According to r2SCAN's bands fitted to HSE06's (with spin-orbit coupling), CuZn2InSe4 (I-42m) has a SOC-included HSE06 gap of the input bands of 1.52 eV.

According to r2SCAN's bands fitted to HSE06's (with spin-orbit coupling), chalcopyrite AgGaS₂ (I4̄2d) has a SOC-included HSE06 gap of the input bands of 2.28 eV.

According to r2SCAN's bands fitted to HSE06's (with spin-orbit coupling), ZnAlPS (R3m) has a SOC-included HSE06 gap of the input bands of 2.96 eV.

At the r2SCAN's bands fitted to HSE06's (with spin-orbit coupling) level, Cu2MgSiTe4 (I-42m) shows a SOC-included HSE06 gap of the input bands of 1.37 eV.

At the r2SCAN's bands fitted to HSE06's (with spin-orbit coupling) level, CuGa₃As₂Se₂ (P4̄m2) shows a SOC-included HSE06 gap of the input bands of 0.97 eV.

According to r2SCAN's bands fitted to HSE06's (with spin-orbit coupling), Ga4SnSb2Se (I-42m) has a SOC-included HSE06 gap of the input bands of 0.58 eV.

At the r2SCAN's bands fitted to HSE06's (with spin-orbit coupling) level, In₄Se₃ (indium selenide) (Pnnm) (temperature: 600, bands: hse06, carriers: electrons, doping: 19) shows a SOC-included HSE06 gap of the input bands of 0.59 eV.

According to r2SCAN's bands fitted to HSE06's (with spin-orbit coupling), Zn₃BeS₄ (zinc beryllium sulfide) (I4̄2m) (temperature: 600, bands: hse06, carriers: electrons, doping: 19) has a SOC-included HSE06 gap of the input bands of 4.03 eV.

At the r2SCAN's bands fitted to HSE06's (with spin-orbit coupling) level, Na2ZnPtO4 (P2/c) (temperature: 600, bands: hse06, carriers: holes, doping: 19) shows a SOC-included HSE06 gap of the input bands of 3.65 eV.

According to r2SCAN's bands fitted to HSE06's (with spin-orbit coupling), Mg₂CdTe₃ (magnesium cadmium telluride) (Cc) has a SOC-included HSE06 gap of the input bands of 2.42 eV.

According to r2SCAN's bands fitted to HSE06's (with spin-orbit coupling), Hg₂ZnTe₂S (Cmc2₁) has a SOC-included HSE06 gap of the input bands of 0.64 eV.

At the r2SCAN's bands fitted to HSE06's (with spin-orbit coupling) level, In2MoO6 (P42/mnm) shows a SOC-included HSE06 gap of the input bands of 2.40 eV.

At the r2SCAN's bands fitted to HSE06's (with spin-orbit coupling) level, wurtzite-stannite Cu₂CdGeS₄ (Pmn2₁) shows a SOC-included HSE06 gap of the input bands of 1.67 eV.

At the r2SCAN's bands fitted to HSE06's (with spin-orbit coupling) level, Cs₄P₂Se₉ (C2/c) shows a SOC-included HSE06 gap of the input bands of 2.42 eV.

At the r2SCAN's bands fitted to HSE06's (with spin-orbit coupling) level, ternary skutterudite Ge3Ir2Se3 (R-3) shows a SOC-included HSE06 gap of the input bands of 1.42 eV.

At the r2SCAN's bands fitted to HSE06's (with spin-orbit coupling) level, Mg₃BN₃ (P6₃cm) (temperature: 900, bands: hse06, carriers: holes, doping: 19) shows a SOC-included HSE06 gap of the input bands of 2.55 eV.

According to r2SCAN's bands fitted to HSE06's (with spin-orbit coupling), CdAlSbSe (R3m) has a SOC-included HSE06 gap of the input bands of 1.14 eV.

At the r2SCAN's bands fitted to HSE06's (with spin-orbit coupling) level, Sc₂O₃ (scandium oxide) (R3̄c) shows a SOC-included HSE06 gap of the input bands of 6.03 eV.

According to r2SCAN's bands fitted to HSE06's (with spin-orbit coupling), ZnGa₂GeN₄ (I4̄2m) has a SOC-included HSE06 gap of the input bands of 2.99 eV.

At the r2SCAN's bands fitted to HSE06's (with spin-orbit coupling) level, ordered MoTe₀.₅Se₁.₅ (P3m1) shows a SOC-included HSE06 gap of the input bands of 1.02 eV.

According to r2SCAN's bands fitted to HSE06's (with spin-orbit coupling), ordered Mg₀.₇₅Hg₀.₂₅Te (I4̄2m) (temperature: 600, bands: hse06, carriers: electrons, doping: 19) has a SOC-included HSE06 gap of the input bands of 2.03 eV.

According to r2SCAN's bands fitted to HSE06's (with spin-orbit coupling), sanmartinite (ZnWO₄) has a SOC-included HSE06 gap of the input bands of 4.40 eV.

At the r2SCAN's bands fitted to HSE06's (with spin-orbit coupling) level, Ag₂MgGeTe₄ (I4̄2m) shows a SOC-included HSE06 gap of the input bands of 0.57 eV.

At the r2SCAN's bands fitted to HSE06's (with spin-orbit coupling) level, ZnS (zinc sulfide) (P6₂22) shows a SOC-included HSE06 gap of the input bands of 2.89 eV.